Task: estimate the HSE result for Ti₄Rh₄As₃P (P-43m, No. 215).
Answer: K_0 184 GPa

Task: estimate the GGA-PBEsol result for MgPb₃S₂Se₂ (R3m, No. 160).
Answer: K_0 59 GPa